DFT-r2SCAN predicts that an O atom (bonded to 1 In, 1 Ga and 1 Zn; 3.17 Å from the defect) at an O vacancy holding two H (charge +2; as one H on metal and a hydroxyl; the missing O was bonded to 2 In and 1 Ga; nearest metals Ga at 1.7 Å, In at 2.0 Å, In at 2.4 Å, Ga at 3.3 Å and Zn at 3.8 Å) in low-density amorphous InGaZnO4 (4.75 g/cm³) (remark: not checked against measurements; a learned potential made the glass; without the cell's charged background, about 0.2 eV higher per unit of positive charge; with the core hole its sign may differ) has an initial-state contribution to the O 1s binding energy shift from the average over O atoms in the defect-free film of 0.62 eV and an initial-state ΔBE(O 1s) vs. the same atom without the defect of 0.38 eV.